Relaxed structures from a DFT study of Cr on Zn's site in MgZnSe2 (P-4m2)

They can include metastable forms and reference structures, such as a clean host or a free molecule. Learned potentials proposed many of the starting structures, and made any amorphous part.

A periodic cell (CrMg12Se24Zn11, charge +4), relaxed in r2SCAN+rVV10 with forces of up to 0.10 eV/Å left:
48
Lattice="-4.0806 -8.1612 -5.8158 4.0806 -8.1612 5.8158 -8.1612 4.0806 5.8158" pbc="T T T"
Se -3.919 -6.134 -4.125
Cr -2.045 -6.124 -2.905
Zn -6.318 -6.114 -2.749
Se -2.033 -8.016 -1.697
Se -2.055 -4.248 -1.679
Se -6.114 -8.188 -1.553
Se -2.047 -12.251 -1.506
Se -6.092 -4.042 -1.528
Mg -8.164 -4.142 -0.066
Mg -4.163 -8.144 0.044
Mg -4.165 -4.129 0.096
Se -4.048 -10.192 1.49
Se -8.145 -6.099 1.527
Se -4.093 -2.046 1.514
Se -0.044 -2.042 1.536
Se -0.024 -10.219 1.552
Se -4.054 -6.152 1.56
Se -0.03 -6.131 1.567
Se -8.341 -2.016 1.695
Zn -6.111 -10.187 2.815
Zn -10.204 -6.332 2.752
Zn -2.084 -10.154 2.914
Zn -6.104 -6.149 2.901
Zn -2.088 -2.098 2.933
Zn -2.044 -6.138 2.97
Zn -5.925 -2.038 3.082
Se -6.081 -12.192 4.243
Se -6.113 -8.196 4.256
Se -2.033 -8.183 4.33
Se 2.058 -8.129 4.318
Se -6.162 -4.112 4.273
Se -2.075 -4.098 4.302
Se -6.143 0.044 4.27
Mg -8.129 -8.071 5.736
Mg -4.1 -8.054 5.74
Mg -8.095 3.98 5.73
Mg 0.004 -8.156 5.829
Mg -4.103 -4.07 5.817
Mg -0.034 -4.061 5.802
Mg -4.086 -0.002 5.803
Mg -8.097 -4.062 5.888
Mg -8.085 -0.039 5.881
Se 0.029 -6.103 7.321
Se -4.098 -2.029 7.325
Se -4.06 -6.129 7.373
Zn -6.114 -5.896 8.588
Zn -1.987 -6.079 8.707
Zn -6.106 -2.027 8.702

A periodic cell (CrMg12Se24Zn11, charge +4, net moment 4 μB), relaxed in r2SCAN+rVV10 with forces of up to 0.12 eV/Å left:
48
Lattice="-4.0806 -8.1612 -5.8158 4.0806 -8.1612 5.8158 -8.1612 4.0806 5.8158" pbc="T T T"
Cr -2.053 -6.119 -2.888
Zn -6.186 -6.114 -2.815
Se -2.042 -8.112 -1.653
Se -2.032 -4.13 -1.639
Se -2.012 -12.237 -1.527
Se -6.117 -8.188 -1.536
Se -6.134 -4.05 -1.503
Mg -4.076 -12.23 -0.021
Mg -4.101 -8.144 -0.02
Mg -8.197 -4.085 -0.009
Mg -4.092 -4.114 -0.006
Se -4.07 -10.184 1.533
Se -0.023 -10.19 1.529
Se -8.14 -6.116 1.509
Se -4.106 -2.072 1.534
Se -0.033 -2.058 1.516
Se 0.065 -14.275 1.635
Se -4.051 -6.133 1.558
Se 0.003 -6.133 1.553
Se -8.251 -2.033 1.638
Zn -10.198 -6.223 2.795
Zn -6.13 -10.193 2.87
Zn -2.049 -10.184 2.912
Zn -6.112 -6.125 2.895
Zn -2.015 -6.135 2.944
Zn 2.055 -6.125 2.931
Zn -2.059 -2.063 2.894
Zn -6.062 -2.043 2.99
Se -6.132 -12.217 4.261
Se -6.123 -8.167 4.252
Se -2.07 -8.175 4.316
Se 2.033 -8.161 4.312
Se -6.136 -4.103 4.279
Se -2.039 -4.085 4.287
Se -6.121 0.02 4.275
Mg -0.009 -8.163 5.837
Mg -8.131 -8.125 5.82
Mg -4.126 -8.122 5.833
Mg -8.149 -4.061 5.824
Mg -4.092 -4.077 5.803
Mg -8.122 -0.034 5.828
Mg -4.075 -0.004 5.8
Mg -8.132 4.052 5.816
Se -4.096 -2.04 7.339
Se -4.057 -6.104 7.353
Se 0.03 -6.103 7.362
Zn -6.12 -6.012 8.637
Zn -2.019 -6.102 8.711

A periodic cell (CrMg12Se24Zn11, charge +2, net moment 2 μB), relaxed in r2SCAN+rVV10:
48
Lattice="-4.0806 -8.1612 -5.8158 4.0806 -8.1612 5.8158 -8.1612 4.0806 5.8158" pbc="T T T"
Cr -2.05 -6.12 -2.899
Zn -6.197 -6.11 -2.811
Se -2.057 -8.105 -1.64
Se -2.048 -4.135 -1.632
Se -2.035 -12.241 -1.512
Se -6.124 -8.179 -1.536
Se -6.119 -4.045 -1.511
Mg -4.127 -8.141 0.019
Mg -8.182 -4.106 -0.017
Mg -4.116 -4.112 0.032
Se -4.062 -10.187 1.504
Se -0.018 -10.197 1.522
Se -8.147 -6.115 1.521
Se -4.066 -6.13 1.538
Se -0.014 -6.128 1.55
Se -4.102 -2.052 1.511
Se -0.042 -2.05 1.511
Se 0.068 -14.278 1.618
Se -8.244 -2.033 1.634
Zn -10.21 -6.227 2.799
Zn -6.115 -10.193 2.864
Zn -2.06 -10.17 2.91
Zn -6.107 -6.14 2.907
Zn -2.045 -6.128 2.946
Zn -2.076 -2.069 2.918
Zn -6.04 -2.049 3.007
Se -6.103 -12.22 4.268
Se -6.116 -8.177 4.276
Se -2.046 -8.17 4.323
Se 2.051 -8.158 4.314
Se -6.139 -4.106 4.294
Se -2.053 -4.084 4.298
Se -6.126 0.02 4.284
Mg -0.002 -8.158 5.827
Mg -8.131 -8.119 5.784
Mg -4.105 -8.118 5.797
Mg -8.143 -4.056 5.835
Mg -4.086 -4.074 5.818
Mg -0.012 -4.062 5.809
Mg -8.13 -0.037 5.834
Mg -4.082 -0.008 5.818
Mg -8.118 4.041 5.783
Se -4.046 -6.12 7.348
Se 0.039 -6.106 7.328
Se -4.088 -2.039 7.338
Zn -6.106 -6.015 8.629
Zn -1.996 -6.103 8.718
Zn -6.11 -2.04 8.716

A periodic cell (CrMg12Se24Zn11, net moment 4 μB), relaxed in r2SCAN+rVV10 with forces of up to 0.10 eV/Å left:
48
Lattice="-4.0806 -8.1612 -5.8158 4.0806 -8.1612 5.8158 -8.1612 4.0806 5.8158" pbc="T T T"
Zn -2.046 -10.188 -2.891
Zn -6.146 -6.141 -2.92
Se -2.048 -12.239 -1.527
Se -6.143 -8.167 -1.519
Se -6.107 -4.095 -1.541
Se -1.991 -4.078 -1.482
Se -2.094 -8.177 -1.44
Mg -0.003 -8.164 0.017
Mg -8.171 -8.14 0.019
Mg -8.147 -4.057 -0.016
Mg -4.074 -4.093 -0.004
Mg -4.141 -8.172 0.051
Se -0.063 -14.326 1.471
Se -4.086 -10.221 1.547
Se 0.005 -10.225 1.521
Se -8.173 -6.088 1.535
Se -4.095 -6.113 1.542
Se 0.005 -6.121 1.533
Se -8.091 -1.982 1.466
Se -4.056 -2.046 1.516
Se 0.006 -2.033 1.543
Zn -6.124 -10.202 2.919
Zn -2.03 -10.21 2.905
Zn -6.135 -6.102 2.919
Zn -2.039 -6.111 2.898
Zn 2.043 -6.122 2.911
Cr -10.187 -2.058 2.893
Zn -6.088 -2.02 2.894
Zn -2.035 -2.047 2.915
Se -6.121 -12.241 4.294
Se -6.124 -8.153 4.285
Se -2.015 -8.155 4.26
Se 2.024 -8.178 4.268
Se -6.135 -4.057 4.29
Se -2.047 -4.083 4.295
Se -6.111 0.011 4.288
Mg -8.165 -8.183 5.807
Mg 0.001 -8.165 5.813
Mg -4.054 -8.122 5.764
Mg -4.092 -4.065 5.816
Mg -0.005 -4.082 5.817
Mg -8.12 0.007 5.847
Se -4.081 -6.112 7.331
Se -0.02 -6.125 7.334
Se -4.08 -2.029 7.348
Zn -6.114 -6.138 8.713
Zn -2.048 -6.114 8.721
Mg -4.102 -4.112 11.599

A periodic cell (CrMg12Se24Zn11, charge -2), relaxed in r2SCAN+rVV10 with forces of up to 0.18 eV/Å left:
48
Lattice="-4.0806 -8.1612 -5.8158 4.0806 -8.1612 5.8158 -8.1612 4.0806 5.8158" pbc="T T T"
Cr -2.296 -6.126 -2.998
Zn -6.125 -6.124 -2.934
Zn -2.024 -10.095 -2.806
Se -2.023 -12.219 -1.515
Se -6.131 -8.165 -1.522
Se -2.005 -8.039 -1.497
Se -1.993 -4.206 -1.512
Se -6.135 -4.079 -1.522
Mg 0.009 -8.166 0.027
Mg -8.172 -8.141 0.007
Mg -4.057 -8.138 -0.03
Mg -12.191 -4.109 -0.028
Mg -4.042 -4.093 -0.041
Mg 0.014 -4.06 0.023
Mg -8.155 -4.028 0.054
Se -0.11 -14.278 1.391
Se -4.068 -10.196 1.491
Se -8.166 -6.11 1.542
Se -4.088 -6.115 1.532
Se -4.052 -2.058 1.495
Se 0.058 -2.017 1.548
Se 0.03 -10.212 1.555
Se 0.047 -6.114 1.557
Se -8.333 -2.043 1.607
Zn -6.187 -2.029 2.786
Zn -6.098 -10.203 2.883
Zn -2.029 -10.205 2.903
Zn -6.126 -6.088 2.915
Zn -2.024 -6.127 2.896
Zn -2.014 -2.04 2.88
Zn 2.043 -10.29 3.022
Se -6.076 -12.248 4.253
Se -6.079 -8.161 4.263
Se -2.05 -8.166 4.298
Se 2.061 -8.164 4.298
Se -6.119 -4.054 4.293
Se -2.041 -4.088 4.293
Se -6.117 -0.013 4.286
Mg 0.013 -8.174 5.806
Mg -8.121 -8.123 5.791
Mg -4.089 -4.097 5.82
Mg 0.01 -4.096 5.807
Mg -4.078 -8.219 5.875
Se -4.107 -6.129 7.349
Se -0.034 -6.133 7.334
Se -4.07 -2.04 7.338
Zn -2.072 -6.147 8.718
Zn -6.088 -2.03 8.767

A periodic cell (CrMg12Se24Zn11, charge -2, net moment 4 μB), relaxed in r2SCAN+rVV10:
48
Lattice="-4.0806 -8.1612 -5.8158 4.0806 -8.1612 5.8158 -8.1612 4.0806 5.8158" pbc="T T T"
Zn -2.031 -10.21 -2.881
Zn -6.175 -6.128 -2.927
Se -2.04 -12.26 -1.519
Se -6.132 -8.156 -1.509
Se -2.034 -8.232 -1.486
Se -6.141 -4.098 -1.529
Se -2.042 -4.011 -1.489
Mg 0.007 -12.256 0.014
Mg -4.079 -12.24 0.003
Mg -8.167 -8.155 0.011
Mg -4.065 -8.165 -0.015
Mg -8.162 -4.071 0.02
Mg -4.079 -4.07 -0.027
Mg -0.015 0.006 0.014
Se -0.133 -14.286 1.47
Se -4.09 -10.202 1.523
Se 0 -10.199 1.521
Se -8.158 -6.126 1.533
Se -4.077 -6.114 1.504
Se 0.01 -6.121 1.509
Se -8.033 -2.037 1.472
Se -4.023 -2.036 1.513
Se 0.025 -2.047 1.528
Cr -10.205 -2.041 2.828
Zn -6.117 -10.206 2.931
Zn -2.042 -10.21 2.914
Zn 2.015 -10.194 2.937
Zn -6.106 -6.117 2.915
Zn -2.034 -6.116 2.895
Zn -6.065 -2.034 2.891
Zn -2.001 -2.032 2.921
Se -6.13 -12.242 4.313
Se -6.114 -8.159 4.301
Se -2.049 -8.15 4.283
Se 2.024 -8.141 4.294
Se -6.098 -4.071 4.291
Se -2.037 -4.08 4.3
Se -6.111 -0.002 4.298
Mg -4.077 -8.165 5.835
Mg -0.02 -8.159 5.813
Mg -8.157 -4.089 5.796
Mg -4.077 -4.08 5.822
Mg -8.171 0.009 5.799
Se -4.11 -6.109 7.347
Se -0.066 -6.12 7.331
Se -4.079 -2.039 7.342
Zn -6.12 -2.038 8.715
Zn -2.082 -6.118 8.751

A periodic cell (CrMg12Se24Zn11, charge -1, net moment 5 μB), relaxed in r2SCAN+rVV10:
48
Lattice="-4.0806 -8.1612 -5.8158 4.0806 -8.1612 5.8158 -8.1612 4.0806 5.8158" pbc="T T T"
Mg -4.102 -8.15 -5.799
Zn -2.033 -10.21 -2.875
Zn -6.153 -6.13 -2.94
Se -2.045 -12.264 -1.527
Se -2.043 -8.25 -1.471
Se -6.126 -8.162 -1.52
Se -6.131 -4.097 -1.539
Se -2.043 -3.995 -1.479
Mg -0.011 -12.259 0.015
Mg -8.162 -8.15 0.003
Mg -4.071 -8.169 -0.003
Mg -0.012 -8.173 -0.009
Mg -8.153 -4.063 0.012
Mg -4.075 -4.067 -0.019
Mg -0.017 -4.067 -0.011
Se -0.107 -14.285 1.481
Se -4.094 -10.211 1.539
Se 0.003 -10.205 1.528
Se -8.156 -6.118 1.532
Se -4.084 -6.114 1.52
Se 0.009 -6.118 1.512
Se -8.05 -2.033 1.473
Se -4.037 -2.033 1.528
Se 0.031 -2.041 1.53
Zn -6.122 -10.204 2.929
Zn -2.033 -10.213 2.907
Zn 2.025 -10.198 2.935
Zn -6.119 -6.112 2.914
Zn -2.031 -6.112 2.887
Zn 2.039 -6.121 2.908
Cr -10.198 -2.045 2.885
Zn -6.088 -2.033 2.878
Zn -2.002 -2.032 2.899
Se -6.133 -12.242 4.307
Se -6.123 -8.155 4.299
Se -2.037 -8.149 4.266
Se 2.032 -8.143 4.282
Se -6.113 -4.071 4.292
Se -2.034 -4.078 4.286
Se -6.118 0.001 4.295
Mg -4.067 -8.169 5.82
Mg -0.005 -8.164 5.808
Mg -4.077 -4.077 5.814
Mg 0.003 -4.086 5.82
Se -4.103 -6.112 7.336
Se -0.059 -6.127 7.341
Se -4.075 -2.036 7.342
Zn -2.08 -6.117 8.734

A periodic cell (CrMg12Se24Zn11, charge +1, net moment 3 μB), relaxed in r2SCAN+rVV10:
48
Lattice="-4.0806 -8.1612 -5.8158 4.0806 -8.1612 5.8158 -8.1612 4.0806 5.8158" pbc="T T T"
Zn -6.277 -6.117 -2.834
Se -2.05 -8.108 -1.611
Se -2.052 -4.134 -1.601
Se -2.047 -12.233 -1.527
Se -6.138 -8.181 -1.532
Se -6.147 -4.051 -1.52
Mg -0.008 -12.226 -0.009
Mg -8.147 -8.168 0.03
Mg -4.105 -8.146 -0.015
Mg -8.16 -4.081 0.027
Mg -4.106 -4.115 -0.01
Se -4.083 -10.184 1.508
Se -0.031 -10.185 1.506
Se -8.129 -6.118 1.542
Se -4.075 -6.132 1.526
Se -0.005 -6.129 1.526
Se -4.025 -2.059 1.491
Se -0.004 -2.059 1.494
Se -0.119 -14.278 1.593
Se -8.062 -2.028 1.625
Zn -10.198 -6.171 2.834
Cr -10.216 -2.036 2.772
Zn -6.111 -10.196 2.909
Zn -2.064 -10.181 2.901
Zn -6.095 -6.137 2.934
Zn -2.041 -6.126 2.913
Zn -2.018 -2.062 2.909
Zn -5.958 -2.041 2.976
Se -6.114 -12.219 4.32
Se -6.109 -8.176 4.321
Se -2.048 -8.164 4.297
Se 2.025 -8.164 4.295
Se -6.088 -4.092 4.304
Se -2.037 -4.089 4.284
Se -6.091 0.011 4.305
Mg -0.016 -8.156 5.822
Mg 4.069 -8.171 5.808
Mg -4.066 -8.139 5.831
Mg -8.144 -4.059 5.792
Mg -4.053 -4.075 5.834
Mg -0.011 -4.067 5.814
Mg -8.144 -0.035 5.796
Se -0.054 -6.109 7.334
Se -4.081 -6.113 7.362
Se -4.074 -2.043 7.363
Zn -6.142 -6.071 8.664
Zn -6.119 -2.04 8.717
Zn -2.056 -6.103 8.754

A periodic cell (CrMg12Se24Zn11, charge +3, net moment 1 μB), relaxed in r2SCAN+rVV10:
48
Lattice="-4.0806 -8.1612 -5.8158 4.0806 -8.1612 5.8158 -8.1612 4.0806 5.8158" pbc="T T T"
Cr -2.052 -6.121 -2.904
Zn -6.205 -6.116 -2.806
Se -2.052 -8.103 -1.627
Se -2.047 -4.142 -1.617
Se -2.029 -12.238 -1.521
Se -6.133 -8.184 -1.531
Se -6.124 -4.048 -1.502
Mg -4.078 -12.227 -0.021
Mg -4.124 -8.14 0.008
Mg 0.018 -8.136 0.024
Mg -8.188 -4.111 -0.026
Mg -4.11 -4.115 0.031
Se -4.054 -10.187 1.515
Se -0.012 -10.192 1.528
Se -8.151 -6.122 1.52
Se -4.101 -2.051 1.526
Se -0.036 -2.055 1.517
Se 0.065 -14.279 1.61
Se -4.072 -6.135 1.559
Se -0.021 -6.13 1.559
Se -8.24 -2.03 1.626
Zn -6.116 -10.182 2.845
Zn -10.21 -6.235 2.803
Zn -2.047 -10.178 2.903
Zn -6.12 -6.136 2.899
Zn -2.043 -6.129 2.943
Zn 2.037 -6.122 2.912
Zn -2.066 -2.073 2.905
Zn -6.021 -2.045 3.018
Se -6.103 -12.21 4.252
Se -6.121 -8.176 4.267
Se -2.042 -8.18 4.327
Se 2.059 -8.159 4.31
Se -6.137 -4.107 4.29
Se -2.055 -4.084 4.304
Se -6.124 0.028 4.279
Mg 0.016 -8.158 5.818
Mg -8.14 -8.111 5.782
Mg -4.108 -8.103 5.784
Mg -4.092 -4.07 5.816
Mg -8.129 -0.039 5.838
Mg -4.091 -0.015 5.812
Mg -8.118 4.032 5.777
Se 0.039 -6.105 7.346
Se -4.097 -2.038 7.35
Se -4.054 -6.112 7.355
Zn -6.11 -6.003 8.637
Zn -2.002 -6.098 8.708

A periodic cell (CrMg12Se24Zn11, charge +3, net moment 3 μB), relaxed in r2SCAN+rVV10 with forces of up to 0.12 eV/Å left:
48
Lattice="-4.0806 -8.1612 -5.8158 4.0806 -8.1612 5.8158 -8.1612 4.0806 5.8158" pbc="T T T"
Cr -2.052 -6.12 -2.892
Zn -6.188 -6.107 -2.816
Se -2.048 -8.109 -1.648
Se -2.039 -4.133 -1.638
Se -2.025 -12.242 -1.513
Se -6.124 -8.183 -1.539
Se -6.122 -4.044 -1.503
Mg -4.082 -12.221 -0.025
Mg -4.113 -8.141 -0.011
Mg 0.013 -8.139 0.019
Mg -8.187 -4.095 -0.008
Mg -4.097 -4.116 0.008
Se -4.066 -10.18 1.531
Se -0.019 -10.195 1.527
Se -8.147 -6.122 1.514
Se -4.101 -2.061 1.526
Se -0.035 -2.053 1.511
Se 0.069 -14.278 1.627
Se -4.063 -6.135 1.56
Se -0.008 -6.129 1.551
Se -8.246 -2.031 1.637
Zn -10.208 -6.234 2.799
Zn -6.132 -10.194 2.86
Zn -2.047 -10.168 2.908
Zn -6.12 -6.14 2.897
Zn -2.026 -6.132 2.938
Zn -2.059 -2.07 2.9
Zn -6.05 -2.049 2.997
Se -6.108 -12.217 4.269
Se -6.119 -8.177 4.273
Se -2.05 -8.168 4.334
Se 2.054 -8.156 4.316
Se -6.143 -4.109 4.285
Se -2.051 -4.082 4.299
Se -6.129 0.019 4.277
Mg 0.007 -8.157 5.819
Mg -8.134 -8.123 5.798
Mg -4.114 -8.121 5.809
Mg -4.093 -4.076 5.809
Mg -8.132 -0.037 5.834
Mg -4.085 -0.01 5.808
Mg -8.122 4.044 5.795
Se -4.054 -6.112 7.35
Se -4.094 -2.041 7.338
Se 0.032 -6.1 7.353
Zn -6.114 -6.007 8.635
Zn -2.014 -6.1 8.713
Zn -6.116 -2.043 8.728

A periodic cell (CrMg12Se24Zn11, net moment 4 μB), relaxed in r2SCAN+rVV10:
48
Lattice="-4.0806 -8.1612 -5.8158 4.0806 -8.1612 5.8158 -8.1612 4.0806 5.8158" pbc="T T T"
Mg -4.067 -8.164 -5.773
Zn -6.204 -6.134 -2.863
Se -2.013 -8.285 -1.59
Se -2.024 -3.996 -1.584
Se -2.006 -12.304 -1.508
Se -6.092 -8.196 -1.524
Se -6.122 -4.082 -1.507
Mg -4.049 -12.256 0.014
Mg 0.026 -12.264 0.036
Mg -8.104 -8.197 0.026
Mg -4.035 -8.195 -0.027
Mg -4.047 -4.098 -0.031
Mg -8.119 -4.087 0.068
Se -4.065 -10.213 1.536
Se 0.008 -10.19 1.517
Se -8.086 -6.163 1.544
Se -4.029 -6.147 1.497
Se 0.021 -6.147 1.489
Se -3.979 -2.065 1.506
Se 0.054 -2.089 1.504
Se -0.091 -14.292 1.586
Se -8.006 -2.049 1.6
Zn -2.023 -10.214 2.91
Zn -10.149 -6.246 2.877
Zn -6.044 -6.158 2.923
Zn -2.003 -6.144 2.897
Cr -10.176 -2.054 2.891
Zn -5.954 -2.062 2.94
Zn -1.96 -2.068 2.903
Zn -6.084 -10.219 2.952
Se -6.072 -8.183 4.342
Se -2.017 -8.175 4.296
Se 2.063 -8.134 4.315
Se -6.043 -4.113 4.299
Se -1.988 -4.106 4.282
Se -6.057 -0.022 4.315
Se -6.086 -12.244 4.355
Mg 0.017 -8.167 5.828
Mg -8.133 -4.104 5.761
Mg -4.011 -4.095 5.829
Mg -8.146 -0.027 5.768
Mg -4.024 -8.176 5.871
Se -4.051 -6.114 7.369
Se -0.036 -6.129 7.359
Se -4.035 -2.067 7.37
Zn -6.113 -6.033 8.705
Zn -6.105 -2.061 8.704
Zn -2.037 -6.125 8.78

A periodic cell (CrMg24Se48Zn23, charge +2, net moment 2 μB), relaxed in r2SCAN+rVV10:
96
Lattice="0 8.1612 11.6317 8.1612 -12.2419 0 8.1612 12.2419 0" pbc="T T T"
Mg 8.167 4.087 0.007
Mg 12.241 4.089 0.009
Se 8.152 -6.124 1.52
Se 4.099 -2.031 1.521
Se 8.167 -2.046 1.523
Se 12.241 -2.045 1.521
Se 8.152 2.037 1.525
Se 12.257 2.039 1.527
Se 4.101 6.119 1.521
Se 8.171 6.129 1.527
Se 12.24 6.13 1.529
Se 8.149 10.212 1.519
Se 8.241 -10.199 1.6
Se 3.998 2.043 1.609
Zn 10.207 -6.02 2.812
Zn 10.204 10.102 2.806
Zn 6.105 -6.101 2.9
Zn 6.146 -2.062 2.903
Zn 10.204 -2.039 2.897
Cr 2.035 2.044 2.935
Zn 10.204 2.043 2.925
Zn 6.148 6.142 2.903
Zn 10.204 6.122 2.906
Zn 6.101 10.182 2.9
Zn 6.217 2.04 2.999
Zn 14.194 2.042 2.998
Se 2.041 0.056 4.217
Se 2.045 4.027 4.224
Se 6.123 -4.082 4.289
Se 10.206 -4.094 4.29
Se 6.116 -0.016 4.287
Se 10.203 -0.007 4.283
Se 14.289 -0.016 4.286
Se 6.122 4.097 4.29
Se 10.206 4.09 4.293
Se 14.291 4.098 4.291
Se 6.127 8.163 4.288
Se 10.205 8.181 4.293
Mg 8.159 -4.081 5.811
Mg 8.174 0.004 5.82
Mg 12.23 0.004 5.82
Mg 8.176 4.088 5.834
Mg 12.235 4.086 5.833
Mg 4.091 8.161 5.811
Mg 8.158 8.161 5.817
Mg 12.251 8.16 5.817
Mg 4.128 0.017 5.851
Mg 4.136 4.059 5.858
Mg 16.275 4.059 5.86
Mg 8.113 12.256 5.853
Se 8.18 -6.124 7.331
Se 8.162 -2.042 7.33
Se 8.157 2.037 7.342
Se 12.251 2.037 7.342
Se 4.072 6.118 7.331
Se 8.166 6.132 7.346
Se 12.246 6.13 7.345
Se 4.088 10.2 7.33
Se 8.176 10.207 7.334
Se 12.232 10.21 7.33
Se 4.077 2.034 7.367
Se 8.17 14.275 7.366
Zn 6.125 -2.034 8.705
Zn 10.205 -2.037 8.69
Zn 6.141 2.039 8.742
Zn 10.204 2.055 8.707
Zn 2.046 6.105 8.72
Zn 6.124 6.119 8.713
Zn 10.206 6.125 8.73
Zn 14.288 6.12 8.712
Zn 6.122 10.206 8.708
Zn 10.204 10.203 8.733
Zn 6.106 14.28 8.741
Zn 10.203 14.282 8.758
Se 6.123 -0.017 10.117
Se 10.207 -0.007 10.085
Se 2.044 4.088 10.113
Se 6.117 4.086 10.1
Se 10.204 4.076 10.102
Se 14.292 4.086 10.099
Se 2.048 8.17 10.084
Se 6.116 8.172 10.104
Se 10.206 8.168 10.107
Se 14.294 8.176 10.101
Se 6.124 12.227 10.119
Se 10.205 12.237 10.114
Mg 8.184 0.048 11.589
Mg 4.088 4.072 11.621
Mg 8.162 4.094 11.611
Mg 12.246 4.094 11.61
Mg 0.022 8.121 11.585
Mg 4.07 8.123 11.592
Mg 8.165 8.153 11.626
Mg 12.246 8.156 11.627
Mg 4.066 12.287 11.594
Mg 8.159 16.313 11.62

A periodic cell (CrMg24Se48Zn23, net moment 4 μB), relaxed in r2SCAN+rVV10:
96
Lattice="0 8.1612 11.6317 8.1612 -12.2419 0 8.1612 12.2419 0" pbc="T T T"
Mg 4.081 -4.061 0.015
Mg 8.166 -4.094 0.011
Mg 12.241 -4.074 0
Mg 8.168 -0.002 0.002
Mg 12.25 4.079 0.001
Mg 8.163 8.161 0.003
Se 8.109 -10.223 1.483
Se 8.172 -6.149 1.53
Se 4.067 -2.011 1.542
Se 8.16 -2.045 1.527
Se 12.243 -2.038 1.53
Se 8.181 2.041 1.521
Se 12.227 2.037 1.524
Se 4.14 2.096 1.488
Se 4.091 6.121 1.517
Se 8.164 6.117 1.522
Se 12.246 6.125 1.524
Se 8.158 10.204 1.528
Zn 6.125 -6.128 2.906
Zn 10.217 -6.134 2.898
Zn 6.119 -2.033 2.909
Zn 10.201 -2.047 2.908
Cr 2.056 2.038 2.908
Zn 10.204 2.035 2.91
Zn 14.266 2.018 2.893
Zn 6.148 2.055 2.894
Zn 6.126 6.121 2.904
Zn 10.204 6.119 2.903
Zn 6.121 10.201 2.912
Zn 10.187 10.211 2.928
Se 6.121 -4.082 4.283
Se 10.203 -4.094 4.285
Se 6.105 0.013 4.28
Se 10.189 -0.006 4.29
Se 14.267 -0.005 4.297
Se 2.091 4.081 4.319
Se 6.142 4.084 4.286
Se 10.213 4.078 4.284
Se 14.299 4.064 4.275
Se 6.122 8.158 4.288
Se 10.206 8.158 4.287
Se 10.169 12.22 4.37
Mg 8.16 -4.084 5.81
Mg 4.08 0.004 5.83
Mg 8.144 -0.001 5.811
Mg 12.225 -0.003 5.819
Mg 0.011 4.07 5.807
Mg 4.128 4.08 5.841
Mg 8.176 4.077 5.814
Mg 12.256 4.072 5.803
Mg 4.082 8.158 5.814
Mg 8.163 8.155 5.813
Mg 12.245 8.159 5.815
Mg 8.119 12.225 5.855
Se 8.169 -6.128 7.333
Se 8.16 -2.044 7.337
Se 8.157 2.039 7.341
Se 12.244 2.041 7.342
Se 8.164 6.114 7.341
Se 12.238 6.109 7.329
Se 4.083 10.198 7.344
Se 12.246 10.198 7.342
Se 8.171 14.288 7.343
Se 4.087 2.042 7.355
Se 4.093 6.125 7.351
Se 8.157 10.179 7.356
Zn 6.122 -2.046 8.72
Zn 10.2 -2.043 8.717
Zn 6.125 2.04 8.734
Zn 10.199 2.038 8.718
Zn 2.045 6.12 8.722
Zn 6.13 6.117 8.733
Zn 10.204 6.116 8.72
Zn 14.28 6.111 8.702
Zn 6.12 10.192 8.73
Zn 10.206 10.196 8.726
Zn 6.129 14.296 8.712
Zn 10.207 14.282 8.733
Se 6.121 -0.004 10.096
Se 10.203 -0.002 10.095
Se 2.045 4.083 10.11
Se 6.124 4.08 10.118
Se 10.202 4.076 10.104
Se 14.283 4.085 10.105
Se 14.272 8.143 10.081
Se 2.038 8.162 10.102
Se 6.122 8.155 10.115
Se 10.207 8.153 10.104
Se 10.212 12.238 10.104
Se 6.141 12.254 10.079
Mg 8.159 -0.021 11.616
Mg 16.302 8.144 11.604
Mg 4.081 8.186 11.63
Mg 12.246 8.16 11.629
Mg 8.168 12.24 11.625
Mg 4.101 12.269 11.587
